We ran r2SCAN+rVV10 on trigonal Ta2C(0001)/cubic InSb(111)A and found that its d_min (film–substrate) is 2.77 Å and its potential step due to the interface dipole is 0.729 eV.

We ran r2SCAN+rVV10 on tetragonal TiAl(101)/cubic BN(110) and found that its d_min (film–substrate) is 1.93 Å and its potential step due to the interface dipole is -1.15 eV.